Computed values

Within HSE06 on r2SCAN geometries, Cu_Si substitutional defect at a 90° Shockley partial with Si core in cubic SiC (space group F-43m, #216) (Burgers vector 1/6⟨112⟩, line along ⟨110⟩, glide plane (111), core structure: glide set, with the double-period reconstruction, one defect per 12.3 Å of line) (remark: the same calculation in r2SCAN missed its lab check in Si) is found to have a binding energy to the dislocation in charge state 0 (positive = attractive) of 2.92 eV, a binding energy to the dislocation in charge state +1 (positive = attractive) of 3.70 eV and a binding energy to the dislocation in charge state -1 (positive = attractive) of 2.64 eV.

Within HSE06 on r2SCAN geometries, Ge substituting for As at an undissociated screw dislocation in cubic GaAs (space group F-43m, #216) (Burgers vector 1/2⟨110⟩, line along ⟨110⟩, core structure: glide set, reconstructed with a double period, one defect per 16.0 Å of line) (remark: the same calculation in r2SCAN missed its lab check in Si) is found to have a binding energy to the dislocation in charge state -1 (positive = attractive) of 0.55 eV.

Within HSE06 on r2SCAN geometries, Se substituting for Ge at an undissociated screw dislocation in cubic Ge (space group Fd-3m, #227) (Burgers vector 1/2⟨110⟩, line along ⟨110⟩, core structure: glide set, reconstructed with a double period, one defect per 16.1 Å of line) (remark: the same calculation in r2SCAN missed its lab check in Si; the clean core has a lower form, which was corrected for; an electronic state is unsure) is found to have a binding energy to the dislocation, positive if they attract, Fermi level 48% of the way up the gap, charge 0 at the core and +1 in the bulk of 1.37 eV and a binding energy to the dislocation in charge state 0 (positive = attractive) of 1.63 eV.

Within HSE06 on r2SCAN geometries, C replacing Al at a screw-type threading dislocation with a c-type Burgers vector in hexagonal AlN (space group P63mc, #186) (b = [0001], line direction [0001], lowest-energy core found, one defect every 10.0 Å along the line) (remark: the same calculation in r2SCAN missed its lab check in Si) is found to have a binding energy to the dislocation (positive = attractive) at a Fermi level 1.8 eV above the VBM of 5.70 eV and a binding energy to the dislocation (positive = attractive) at a Fermi level 3.94 eV above the VBM of 6.94 eV.

Na_i at the 30° Shockley partial in cubic Si (space group Fd-3m, #227) (Burgers vector 1/6⟨112⟩, line along ⟨110⟩, glide plane (111), core structure: glide set, with its core atoms paired along the line, one defect per 15.4 Å of line) was studied in HSE06 on r2SCAN geometries (remark: the same calculation in r2SCAN missed its lab check), where its binding energy to the dislocation (positive = attractive) at a Fermi level 0.16 eV above the VBM equals 1.74 eV and its binding energy to the dislocation (positive = attractive) at a Fermi level 1.11 eV above the VBM equals 1.74 eV.

Ge_In at the P-core Lomer edge dislocation in cubic InP (space group F-43m, #216) (Burgers vector 1/2⟨110⟩, line along ⟨110⟩, glide plane (001), core structure: 5/7 ring, one defect per 16.7 Å of line) was studied in DFT-r2SCAN (remark: this method missed its lab check in Si; includes the potential of a charged line, which depends on the cell; the crystal between the cell's cores is strongly sheared), where its binding energy to the dislocation (positive = attractive) at a Fermi level 0.37 eV above the VBM equals 0.60 eV and its binding energy to the dislocation (positive = attractive) at a Fermi level 0.61 eV above the VBM equals 0.60 eV.

Ga on Ta's site at the ⟨100⟩ edge dislocation in Ta (space group Im-3m) (Burgers vector ⟨100⟩, line along ⟨011⟩, glide plane (011), one defect per 9.3 Å of line) was studied in RPBE on PBEsol geometries (remark: the same calculation in r2SCAN missed its lab check), where its binding energy to the dislocation (positive = attractive) equals 1.41 eV.

A C vacancy at an extrinsic Frank partial in cubic C (space group Fd-3m, #227) (Burgers vector 1/3⟨111⟩, line along ⟨110⟩, fault plane (111), core structure: 5/7 ring, with every atom fourfold, one defect per 10.1 Å of line) was studied in HSE06 on r2SCAN geometries (remark: the same calculation in r2SCAN missed its lab check in Si), where its binding energy to the dislocation (positive = attractive) at a Fermi level 0.15 eV above the VBM equals 6.35 eV and its binding energy to the dislocation (positive = attractive) at a Fermi level 4.24 eV above the VBM equals 5.70 eV.